First-principles data

r2SCAN+rVV10 shifted to the HSE06 gap predicts that rhombohedral InTe (R3m) has a n(0) of 2.99, a clamped-ion dielectric permittivity ε(∞) of 8.97, a 589 nm refractive index of 3.48, a static electronic birefringence of 0.129, a birefringence at 589 nm of 0.079 and a direct-transition absorption onset at α = 1 × 10⁴ cm⁻¹ of 1.27 eV.